Co2NiPt7Cu6 (space group P1) by HSE06 hybrid DFT (remark: doubtful: it includes the strain energy of another functional's geometry) => energy of mixing from CoNi4Cu3 and CoPt4Cu3 in the Cm structure -39.18 meV/atom
NiCu2Si (space group I-4m2), (100) surface, 9.0 Å film by HSE06 hybrid DFT => density of states within about 0.2 eV of the Fermi level 0.267 states/eV per atom